Computed values

1. LaMn2AuTe2O12 [P-1]: r2SCAN+U shear modulus 49 GPa, Young's modulus 129 GPa
2. InGaTe2 [Cm]: r2SCAN meta-GGA calculated band gap 1.30 eV
3. Zr5In2C3H2 [P3m1]: DFT (PBEsol) enthalpy of formation -0.79 eV/atom
4. TlGaO2(OH)2 [Pmn21]: HSE06+D3 enthalpy of formation -1.20 eV/atom
5. Al2Ga4O9 [C2/m], carriers: electrons: HSE06 with spin-orbit coupling where it matters, over all directions CBM effective mass 0.41 m_0
6. Al2CdSiP4 [Pc], (010) slab: r2SCAN+rVV10 specific surface energy 0.84 J m-2
7. niobium trisulphide-HP: r2SCAN+rVV10 enthalpy of formation -0.97 eV/atom
8. Ga2Cu2La4Si2BrF [R3m]: r2SCAN+rVV10 weighted surface energy γ̄ (Wulff shape) 0.66 J m-2, percentage area of the main crystallographic form in the equilibrium habit 62 %, flatness of the Wulff construction 3.34, elongation of the equilibrium crystal habit 1, Wadell sphericity of the Wulff polyhedron 0.72, formation energy at a particle size of 5 nm -1.150 eV/atom
9. Pt2NiTa [I4/mmm]: r2SCAN meta-GGA calculated band gap 0.00 eV
10. Ca2La3Ge3 [P63/mcm]: r2SCAN meta-GGA shear modulus 32 GPa, Young's modulus 80 GPa
11. Li2NiMn3O8 [P4332]: r2SCAN meta-GGA enthalpy of formation -2.05 eV/atom
12. InGa3B4O12 [P2_1/c]: G0W0 with spin-orbit coupling calculated band gap 6.86 eV